Simulation summary

crystal & symmetry & system & functional & remark & result \\
\hline
Ni2CuAl & P4/mmm & - & GGA-PBEsol & doubtful & average Fermi velocity 4.351 10⁵ m/s \\
tetragonal InPtY$_2$ & P4/mmm & - & HSE & doubtful & average Fermi velocity 6.081 10⁵ m/s \\
Ca2CuIn & P4/mmm & - & HSEsol & doubtful & average Fermi velocity 4.791 10⁵ m/s \\
cubic GaTi$_3$ & Pm$\bar{3}$m & - & WC & doubtful & average Fermi velocity 1.991 10⁵ m/s \\
L12 PdCu3 & Pm-3m & - & HSE & doubtful & average Fermi velocity 8.622 10⁵ m/s \\
tetragonal SiTi & P4/mmm & at the lattice parameters of TiAl & PBEsol+SOC & doubtful & average Fermi velocity 4.278 10⁵ m/s \\
monoclinic InSb & P2$_1$/m & - & GGA-PBEsol & - & average Fermi velocity 9.819 10⁵ m/s; directionally averaged bare plasma frequency 8.085 eV; ρ$_{0λ}$ averaged over transport directions 9.537 10⁻¹⁶ Ω m² \\
tetragonal AgPtSc$_2$ & P4/mmm & - & r²SCAN & - & average Fermi velocity 5.720 10⁵ m/s; directionally averaged bare plasma frequency 5.988 eV; free-carrier plasma energy in the ab plane 6.040 eV; ħω_p,c 5.881 eV; ρ$_{0λ}$ averaged over transport directions 8.657 10⁻¹⁶ Ω m²; ρλ figure of merit for basal-plane transport 8.585 10⁻¹⁶ Ω m² \\